Computed values

| Formula | Space group | Case | Method | Result | observed |
|---|---|---|---|---|---|
| CrTe | Fm-3m | - | DFT-r2SCAN | magnetization M 2.0 μB per atom | CrTe (P63/mmc): saturation moment per atom 1.25 μB (0 K) |
| lutetium oxide iodide | P4/nmm, tetragonal | - | r2SCAN+rVV10 | electron effective mass 1.95 m0 | - |
| CdI2-type hafnium(IV) sulfide | - | - | r2SCAN+rVV10 | highest hole effective mass in any crystal direction 2.61 m0; energy separation between the highest and second-highest valence bands at the VBM k-point 0.37 eV; minimum interband spacing to the next-higher band over near-edge electron states 2.72 eV; minimum splitting between the top two valence bands near the VBM 0.09 eV | - |
| monoclinic CuF2 | P21/c | - | DFT-r2SCAN | calculated direct band gap 1.56 eV | - |
| osmium diselenide | Pnnm, orthorhombic | - | r2SCAN+rVV10 | calculated direct band gap 0.81 eV | - |
| HfPtSi | Pnma, orthorhombic | - | DFT-r2SCAN | formation enthalpy -1.2 eV/atom | - |
| Y2PBr2 | P-3m1, trigonal | - | DFT-r2SCAN | net transport spin polarization along the majority-spin direction 0.0 %; minimum plasma frequency over all directions 0.55 eV; max. eigenvalue of the ω_p tensor 4.15 eV; ρλ product 29.4 10⁻¹⁶ Ω m²; best-axis ρλ product 19.8 10⁻¹⁶ Ω m²; v_F (rms) 6.85 10⁵ m/s | - |
| Ba3AcGaSi7 | P-6m2, hexagonal | - | DFT-r2SCAN | formation enthalpy -0.5 eV/atom | - |
| NaCaLaF6 | P3, trigonal | temperature: 300 | Boltzmann equation in r2SCAN | Tr(κ_L)/3 (r2SCAN, T = 300 K) 2.3 W/(m K) | - |
| lithium zinc vanadate | Ima2, orthorhombic | - | DFT-r2SCAN | density 4.33 g cm⁻³; energy above the convex hull of competing phases 109 meV per atom; cohesive energy 4.94 eV/atom | LiZnVO4 (spinel, Fd-3m): density 4.34 g/cm³ (high-pressure spinel form, X-ray density) |
| Sr3Pb5TeBr14 | Imm2, orthorhombic | - | HSE06+D3 | formation enthalpy -1.5 eV/atom | - |
| V7Pt | Im-3m, cubic | - | DFT-r2SCAN | unscreened plasma frequency ω_p from the r²SCAN functional 4.51 eV; electrical resistivity of a square nanowire 8 nm wide at 300 K (r2SCAN) 40.7 uOhm cm; Ziman resistivity ρ_e-ph at T = 77 K (r²SCAN) 2.60 uOhm cm; r2SCAN phonon-limited TCR at 300 K 0.38 % per K; Drude relaxation time at 300 K (r2SCAN) 10.4 fs; resistivity anisotropy ρ_max/ρ_min (r2SCAN) 1 | - |
| Ca3Cu2O4Br2 | I4/mmm, tetragonal | - | rev-vdW-DF2 | magnetization M 0.0 μB per atom | - |
| LiCuZrS3 | P21/m, monoclinic | - | DFT-r2SCAN | ion-clamped dielectric constant 7.51 | - |
| Hg2InNbF6 | R3, rhombohedral | - | r2SCAN+rVV10 | formation enthalpy -2.4 eV/atom | - |
| Rh2Sb | Fm-3m | - | DFT-r2SCAN | electrical resistivity of a square nanowire 8 nm wide at 300 K (r2SCAN) 20.5 uOhm cm | - |
| SrCaTi2O6 | Cmcm, orthorhombic | - | r2SCAN with independent particles and HSE06's gap, at long wavelengths | Δn(ω→0) in the IPA 0.026; static refractive index in the independent-particle approximation 2.23 | - |
| Mg2CdP2 | P-3m1, trigonal | - | DD-r2SCANH with spin-orbit coupling | E_g^dir − E_g (DD-r2SCANH) 0.83 eV | - |
| CaGa | Pm-3m, cubic | - | DFT-r2SCAN | bandwidth of hyperbolic dispersion 0.00 eV; lowest plasma energy E_p over electric-field directions 6.65 eV | - |
| bismuth(III) bromide | R-3, rhombohedral | - | r2SCAN+D4, averaged at 300 K | ⟨m_h*⟩ 4.13 m0 | - |
| In2GeP2 | R3m, rhombohedral | - | DFT-r2SCAN | formation enthalpy -0.3 eV/atom | - |
| NaZrHO2 | P4mm, tetragonal | - | r2SCAN+rVV10 | wavenumber of the softest optical phonon 118 cm-1; highest zone-centre vibrational frequency including the LO shift 1745 cm-1; ν(Na) for oscillation in unison with its own images 172 cm-1 | - |
| Mo2CCl2 | P-3m1 | - | vdW-DF-cx | mean atomic volume 16 A^3/atom | - |
| lithium metatantalate | R-3c, rhombohedral | - | r2SCAN+rVV10 | electron effective mass 0.68 m0 | - |